First-principles data

## ScLuC (R3)
r2SCAN results
formation enthalpy: -0.48 eV/atom